LuTaO4 (P2/c), -1.5% biaxial strain in the (001) plane | PBE (remark: doubtful) | energy relative to the unstrained cell: 4.839 meV/atom
zinc-blende GaSb (F-43m), -4.5% biaxial strain in the (111) plane | PBE | energy relative to the unstrained cell: 45.15 meV/atom | mean in-plane stress, positive in tension: -5.684 GPa
Pb₃Cd₃S₂Se₄ (P4mm), (110)-plane biaxial strain: +1.6%, cell clamped out of plane | PET-OMat-S (machine-learned potential) | energy relative to the unstrained cell: 4.472 meV/atom | mean in-plane stress, positive in tension: 1.609 GPa
ordered Zr₀.₅Ti₀.₅Si₂ (F222), (001)-plane biaxial strain: +2.4%, cell clamped out of plane | PBE (remark: doubtful) | energy relative to the unstrained cell: 15.53 meV/atom
HfZrO4 (I41/a), +1.2% uniaxial strain along [001] | PET-OMat-S (machine-learned potential) | energy relative to the unstrained cell: 1.273 meV/atom | uniaxial stress, positive in tension: 2.925 GPa
ordered Cs₀.₇₅Rb₀.₂₅Cl (Cmmm), under biaxial strain of +2% in the (001) plane | PBE | energy relative to the unstrained cell: 2.825 meV/atom | mean in-plane stress, positive in tension: 0.703 GPa
WMo₃S₃Se₅ (P3m1), under biaxial strain of -2.4% in the (0001) plane | PBE+D3(BJ) | energy relative to the unstrained cell: 18.03 meV/atom | mean in-plane stress, positive in tension: -6.471 GPa
ordered In₀.₅Al₀.₅N (Pna2₁), uniaxially strained by +2% along [010] | MACE-MPA-0 (machine-learned potential) | energy relative to the unstrained cell: 2.939 meV/atom | uniaxial stress, positive in tension: 3.562 GPa
ordered Mg₀.₃₇₅Zn₀.₆₂₅O (Pm), uniaxially strained by -2% along [001] | rigid-ion Morse (force field) | energy relative to the unstrained cell: 1.507 meV/atom | uniaxial stress, positive in tension: -1.998 GPa
t-hafnium dioxide, under biaxial strain of +2% in the (001) plane | r2SCAN | energy relative to the unstrained cell: 16.08 meV/atom | mean in-plane stress, positive in tension: 11.86 GPa
V₆AlSb (Pm3̄), under biaxial strain of +3% in the (111) plane | PET-OMat-S (machine-learned potential) | energy relative to the unstrained cell: 11.21 meV/atom | mean in-plane stress, positive in tension: 4.747 GPa
KH₃F₄ (R3̄c), uniaxially strained by +1.5% along [11̄00] | LDA (remark: doubtful: it relaxed to a cell whose proportions differ from the given one's by over 8%) | energy relative to the unstrained cell: 0.345 meV/atom | uniaxial stress, positive in tension: 0.769 GPa